{"formula": "(10-10)-oriented ruthenium with 6.5 × 10¹⁴ oxygen atoms/cm² added to its bare surface", "case": "recoil ejection of O from the surface, single recoil event of 6.101 eV, outermost O knocked outward at 0° to the surface normal, 3 O-Ru bonds to the substrate, 0.92 nm² supercell at 0 K", "xc": "r²SCAN molecular dynamics", "force pulling the O atom back toward the surface at 6.56 fs [eV/Å]": 4.54, "force pulling the O atom back toward the surface at 14.88 fs [eV/Å]": 2.85, "force pulling the O atom back toward the surface at 25.95 fs [eV/Å]": 1.70, "force pulling the O atom back toward the surface at 39.97 fs [eV/Å]": 0.97, "force pulling the O atom back toward the surface at 62.83 fs [eV/Å]": 0.38}